Calculated properties

We ran r²SCAN+rVV10 on the reaction O-H* + HfCp(NMe2)3 → O-Hf(C5H5)(NMe2)2* + HNMe2 (first ligand exchange) on a-InGaZnO₄ surface with an areal OH density of 6.9 × 10¹⁴ cm⁻² (cell area 1.16 nm²) (remark: one patch of a glass that a learned potential made) and found that its Hirshfeld net atomic charge of the reacting nitrogen in the activated complex is -0.21 e, its top of the slab's occupied states referenced to vacuum after the step once any gaseous product has left is -4.98 eV, its lowest unoccupied eigenvalue of the final-state slab (E_vac = 0, any gas-phase product removed) is -3.69 eV and its change in outward dipole moment per cell from the pre-reaction to the post-reaction surface (any gaseous product removed) is 0.20 e Å.
When Mo substituted at the Ru position in non-crystalline Ru₅₀Ta₅₀ (site-averaged) is calculated with PBEsol on r²SCAN geometries (remark: the same calculation in r2SCAN missed its lab check; a learned potential made the glass; only 1 site gave a value; sites were chosen for an easy hop of the host's atom), the vacancy-assisted diffusion activation energy measured from the Ru self-diffusion value (difference of migration barriers, less the binding to the vacancy) is -0.26 eV.
When a molybdenum substitutional in C (carbon) [Fd3̄m] (net charge 0, total spin 1, approximate point group Td) is calculated with DD-PBE0 on HSE06 geometries, the net unpaired spin on all carbon atoms combined is 0.55 electrons and the net unpaired spin on all molybdenum atoms combined is 1.45 electrons.
When an O atom (of a hydroxyl; neighbours Ga at 1.95 Å (which has 5 O), Ga at 2.18 Å (5 O); H at 0.965 Å; 0.97 Å from the defect) at interstitial H (charge -1; as a hydroxyl; nearest metals Ga at 2.6 Å, Ga at 2.7 Å, Ga at 2.8 Å, Ga at 2.9 Å and Ga at 3.0 Å) in amorphous In-Ga oxide (In:Ga = 1:5) is calculated with HSE06 on r²SCAN geometries (remark: such values missed their lab check; a learned potential made the glass; metals trap two of the electrons, and in HSE06 such forms are almost never as stable as charge +1; includes a lasting rearrangement of the glass), the oxygen-17 quadrupolar coupling C_Q is -7.05 MHz and the asymmetry parameter of the nuclear quadrupole interaction is 0.37.
We ran r²SCAN molecular dynamics on the recoil ejection of Mo from the surface of molybdenum (110) (clean starting surface, added chlorine coverage 4.8 nm⁻²) (out-of-plane outward kick to Mo, surface bonds 10 Mo-Mo and 2 Mo-Cl, 1.82 Å below the highest atom, 0.84 nm² cell, T 0 K) (remark: this method missed its lab check on differences between elements' cohesive energies; it probably has to squeeze past another atom; from the kinematics of one elastic head-on hit from behind, so not a sputtering threshold) and found that its min. He ion impact energy for threshold recoil is 63.3 eV, its min. Ne ion impact energy for threshold recoil is 16.9 eV, its min. Ar ion impact energy for threshold recoil is 11.7 eV, its min. Kr ion impact energy for threshold recoil is 9.77 eV, its min. Xe ion impact energy for threshold recoil is 9.97 eV and its minimum incident electron energy to transfer the threshold recoil energy is 323 keV.
When a C atom (in C9H17N2Zr; bonded to 3 H and N; one of 4 alike) of the adsorbed product of the step ZrCp(NMe2)3 → Zr(C5H5)(NMe2)2* + NMe2* on Ge(100)-p(2×2) (clean, buckled dimers) (surface coverage 0.78 nm⁻²) is calculated with r²SCAN+rVV10 (remark: the product may have lower forms), the shortest C-H bond distance is 1.09 angstrom, the longest C–H bond length is 1.10 angstrom, the carbon–nitrogen bond length is 1.47 angstrom and the height h above the top non-H atom of the adsorbate-free slab is 2.2 angstrom.
When the first transition state in the aqueous cleavage of the Si-N bond of Si(OH)3-N(CH3)SiH3 (a cluster model of SiCN) by HF with H3O⁺ (3 further explicit waters, etchant at 1 mol/L, its parts already together, associative path; at this point: Si-F forms and H transfer) is calculated with ωB97M-V/SMD//B3LYP-D4, the Si(central)–N(leaving) Wiberg index is 0.49, the partial charge on the central Si from IAO population analysis is 1.88 e, the IAO charge on the leaving N is -0.80 e and the Wiberg index of the developing Si···F bond is 0.17.
We ran r²SCAN ΔSCF on r²SCAN+rVV10 geometries on an N atom (in C7H12HfNO; bonded to 2 C and Hf, and to Hf of the surface) of the adsorbed product of the step O-Hf(C5H5)(NMe2)2* + H2O → O-Hf(C5H5)(NMe2)(OH)* + HNMe2 (earlier: HfCp(NMe2)3 binds at O-H and loses NMe2 as HNMe2) on HfO₂(001) (monoclinic, hydroxylated, bridging OH at 7.6 nm⁻²) (surface coverage 0.95 nm⁻²) (remark: not checked against measurements; the product may have lower forms) and found that its nitrogen 1s core-electron binding-energy shift relative to N bonded to 2 C and Hf in gaseous HfCp(NMe2)3, averaged over 3 such atoms is -0.04 eV, its initial-state component of the N 1s core-level shift (CLS) with respect to N bonded to 2 C and Hf in the free HfCp(NMe2)3 molecule, averaged over the 3 such atoms is 1.02 eV and its ΔEFS, final-state part of the N 1s CLS referenced to N bound to 2 C and Hf in gaseous CpHf(NMe2)3, mean of 3 such atoms is -1.06 eV.
We ran r2SCAN on an In atom (neighbours O at 2.07, 2.13, 2.18 and 2.19 Å; H at 1.85 Å; nearest metal In at 3.15 Å; 1.85 Å from the defect) at an O vacancy holding two H (charge 0; as two H on metals; the missing O was bonded to 3 In; nearest metals In at 2.0 Å, In at 2.1 Å, In at 2.2 Å, In at 3.3 Å and Zn at 3.3 Å) in amorphous In-Zn oxide (In:Zn = 5:1) (remark: such values missed their lab check, which had only other elements; a learned potential made the glass) and found that its quadrupole coupling constant C_Q of ¹¹⁵In is 138 MHz and its asymmetry parameter of the nuclear quadrupole interaction is 0.78.
When a C atom (in C2H6Ga; bonded to 3 H and Ga; one of 2 alike) of the adsorbed product of the step GaMe3 → GaMe2* + Me* on pristine Co(0001) (surface coverage 1.19 nm⁻²) is calculated with PBEsol ΔSCF on r²SCAN+rVV10 geometries (remark: not checked against measurements; the product may have lower forms), the C 1s CLS (ref.: C bonded to 3 H and Ga in GaMe3 gas, WF of adsorbate-free surface added) is -1.38 eV.
When a single germanium atom on the (100) face of iron is calculated with transition-state theory on RPBE (remark: the same calculation in r2SCAN+rVV10 missed its lab check on barriers; the prefactor is assumed, and may be tenfold off), the exchange frequency per pathway with a surface atom at 25 °C is 0.035 s⁻¹, the exchange frequency per pathway with a surface atom at 100 °C is 23 s⁻¹, the exchange frequency per pathway with a surface atom at 250 °C is 36000 s⁻¹ and the exchange frequency per pathway with a surface atom at 400 °C is 2.2e+06 s⁻¹.
We ran harmonic transition-state theory on optB88-vdW//rev-vdW-DF2 on the reaction Al(N(CH3)2)2(iPr-amd)* → Al(N(CH3)2)(iPr-amd)* + N(CH3)2* on Al-terminated Ni2Al3(10-11) (iPr-amd: N,N'-diisopropylacetamidinate) (remark: the same calculation in rev-vdW-DF2 missed its lab check on barriers) and found that its log₁₀ of the forward rate constant kf (s⁻¹) at 200 °C is 9.1, its log₁₀ of the forward rate constant kf (s⁻¹) at 300 °C is 9.8, its log₁₀ of the forward rate constant kf (s⁻¹) at 400 °C is 10.3, its log10 kb (s⁻¹ per site, unit coverages) at 300 °C is 2.4 and its log10 of the reaction probability per gas-surface collision at 300 °C is 0.0.
We ran r2SCAN on aluminum substituting for dysprosium in Dy₂O₃ (dysprosium oxide) [Ia3̄] (substitutional site 8a, coordination number 6 with O ligands, mean bond length at the site 2.28 Å) (remark: this charge state isn't settled) and found that its dNN(Al–O) at q = +3 is 1.77 angstrom and its off-center displacement of Al (charge state +3) is 0.63 angstrom.
We ran r²SCAN+rVV10 on a SrO-terminated SrMoO₃(001) top electrode / P4mm BaTiO₃(001) / SrO-terminated SrRuO₃(001) bottom electrode stack in short circuit (17 cation planes thick, ending in TiO2, cubic perovskite SrRuO3 and cubic perovskite SrMoO3 strained to fit the film, abrupt single-domain model, polarized away from the top interface, at the interface that the polarization points toward) (remark: not checked against measurements) and found that its surface density of contacts between the film's Ti and the electrode's Sr is 25.4 per nm², its shortest distance from a film titanium atom to an electrode strontium atom is 3.41 angstrom, its average Ti(film)–Sr(electrode) bond length is 3.41 angstrom, its surface density of contacts between the film's Ba and the electrode's Sr is 6.4 per nm², its shortest distance from a film barium atom to an electrode strontium atom is 3.99 angstrom and its average Ba(film)–Sr(electrode) bond length is 3.99 angstrom.
We ran r2SCAN on an O atom (bonded to 2 In and 2 Zn; 3.98 Å from the defect) at an O vacancy (charge +2; the missing O was bonded to 1 In, 1 Ga and 2 Zn; nearest metals Zn at 2.1 Å, Zn at 2.3 Å, Ga at 2.3 Å, In at 2.6 Å and Ga at 2.9 Å) in In-Ga-Zn oxide (amorphous, 1:1:4 metal atomic ratio) (remark: not checked against measurements; a learned potential made the glass; without the cell's charged background, about 0.2 eV higher per unit of positive charge; with the core hole its sign may differ) and found that its initial-state O 1s core-level binding energy shift relative to the O average in the defect-free film is 0.41 eV and its initial-state O 1s core-level shift (CLS) from the same atom's binding energy in the pristine structure is 0.14 eV.
We ran r²SCAN+rVV10 on a nickel interstitial defect in Al₄Sb₃As [P4̄3m] (ordered alloy) (remark: a lower state may be missing) and found that its unpaired electron count at charge +2 is 2, its unpaired electron count at charge +1 is 1, its unpaired electron count at charge 0 is 0.0, its Ni site-projected magnetic moment inside the PAW augmentation sphere, defect charge +2 is 1.09 Bohr magnetons and its Ni site-projected magnetic moment inside the PAW augmentation sphere, defect charge +1 is 0.75 Bohr magnetons.
We ran ωB97M-V/SMD//B3LYP-D4 on the splitting of the Si–Si bond of the Si model cluster SiH₃-SiH₃ on reaction with the HF₂⁻ anion under aqueous conditions (associative pathway, 2 additional explicit waters, etchant concentration 1 mol/L) (remark: this method missed its lab check) and found that its ΔEel(separated reactants → reactant complex) is -12.1 kJ mol⁻¹, its relative electronic energy of TS1 (Si–F bond forming, separated reactants = 0) is 17.7 kJ mol⁻¹, its electronic energy change from the separated reactants to the first intermediate (adduct) is 14.8 kJ mol⁻¹, its INT2 electronic energy relative to infinitely separated reactants (bond broken, new substituent on the central atom) is 49.6 kJ mol⁻¹, its electronic energy of the third transition state relative to the separated reactants (Si-F forms and 3 H transfers) is 52.1 kJ/mol and its electronic energy change from the isolated reactants to the product complex is -125.2 kJ mol⁻¹.
When the complex formed by magnesium substituting for hafnium and tantalum substituting for hafnium in HfZrO₄ (HZO) [Pc] (polar orthorhombic phase, alternating Hf/Zr (001) layers, charge state 0, S = 1/2, approximately C1 symmetry) is calculated with HSE06, the net unpaired spin on all hafnium atoms combined is -0.01 electrons, the net unpaired spin on all magnesium atoms combined is 0.00 electrons, the net unpaired spin on all oxygen atoms combined is 1.03 electrons, the net unpaired spin on all tantalum atoms combined is 0.00 electrons and the net unpaired spin on all zirconium atoms combined is -0.02 electrons.
When Ga migration by the vacancy mechanism in Mo2C [Pbcn] (on Mo's site, paired with a vacancy of Mo, axes a < c < b) is calculated with r2SCAN, the Bader atomic charge of gallium in the transition-state configuration is 0.70 e, the m_Ga at the TS is 0 Bohr magnetons, the saddle-point relaxation volume is -2.5 Å^3, the closest Ga-C contact in the saddle-point configuration is 2.12 angstrom and the closest Ga-Mo contact in the saddle-point configuration is 2.66 angstrom.
We ran LAK on r²SCAN geometries on an O atom (bonded to 1 Ga and 2 Zn at 1.84 to 2.07 Å) in amorphous Ga-Zn oxide (Ga:Zn = 1:1) (defect-free, quenched sample 7) (remark: such values missed their lab check; a learned potential made the glass) and found that its oxygen-17 quadrupolar coupling C_Q is 3.93 MHz.
When a neutral B atom on Al's site in unpassivated clean AlAs(110) surface (1.36 nm² supercell) is calculated with r²SCAN+rVV10 (remark: this method missed its lab check), the E_seg(6→surface), negative = favourable is -0.34 eV, the E_seg(6→2), negative = favourable is -0.05 eV, the ΔE_seg(L6→L3), negative for favourable segregation is -0.04 eV and the segregation energy from the sixth to the fourth atomic layer, negative if favourable is -0.03 eV.
When the band of the Si-O stretch of OH bonded to Si (the higher in wavenumber of 2 such; one mode per cell) at the reacting site before the step Hf-O-H* + SiMe3(NMe2) → Hf-O-SiMe3* + HNMe2 (earlier: HfCl4 binds at O-H and loses Cl as HCl, then H2O replaces the grafted group's Cl with OH, releasing HCl (three times)) on α-cristobalite SiO2(101) with 4.9 single silanols per nm² (1.6 nm² cell) is calculated with r²SCAN+rVV10 (remark: not checked against measurements), the integrated IR absorption intensity per cell, polarised along the surface normal is 77 km/mol.
When the complex formed by carbon substituting for aluminum and zirconium substituting for aluminum in alpha-alumina (charge -1, spin 1/2, about C1 symmetry, nucleus: O with 3 Al at 1.77 to 1.88 Å, 2.45 Å from the atom with the most spin) is calculated with HSE06 (remark: this charge is never the stable one), the a_iso(¹⁷O) is -23.8 MHz, the axial component of the ¹⁷O hyperfine tensor, (A∥ − A_iso)/2 is -4.99 MHz, the ¹⁷O CQ is 3.34 MHz, the nuclear quadrupole coupling asymmetry η is 0.70, the spin-up minus spin-down electron count in the atom's Voronoi cell is 0.029 electrons and the net s-electron spin within the atom's projector augmented-wave sphere is 0.003 electrons.
When platinum substituting for boron in zinc-blende boron phosphide [F4̄3m] (optimal growth conditions for doping, Pt at -0.97 eV and B at -0.26 eV on a chemical-potential scale where the pure elements are 0) is calculated with r²SCAN with HSE06 band edges (remark: the defect may not keep this charge in a larger cell; an unsure finite-size correction; not checked against measurements), the E_f(q = +3, EF = E_VBM) is 3.97 eV.